Simulation summary

When TiWN (P4/nmm) is calculated with PET-MAD-S 1.6 (machine-learned potential), the heat of formation is -0.38 eV/atom.

We ran SevenNet-l3i5 (machine-learned potential) on monoclinic intermetallic NbMo₃ (P2/m, No. 10) and found that its heat of formation is -0.09 eV/atom.

When ZrTi2N3 (I4/mmm) is calculated with PET-OMAD-S (machine-learned potential), the heat of formation is -1.91 eV/atom.

When collapsed tetragonal CaFe2As2 (I4/mmm) is calculated with PBEsol, the heat of formation is -0.60 eV/atom.

When tetragonal HfNb₂N₃ (hafnium niobium nitride) (I4/mmm, No. 139) is calculated with PBEsol, the heat of formation is -1.49 eV/atom.

We ran MACE-MPA-0 (machine-learned potential) on NaNSiO (R3m) and found that its heat of formation is -0.72 eV/atom.

When trigonal NbTa₂C₃ (niobium tantalum carbide) (P3̄m1, No. 164) is calculated with LDA (remark: doubtful: it includes the strain energy of another functional's geometry), the heat of formation is -0.66 eV/atom.

When chalcopyrite LiGaTe2 (I-42d) is calculated with PET-OMAD-S (machine-learned potential), the heat of formation is -0.58 eV/atom.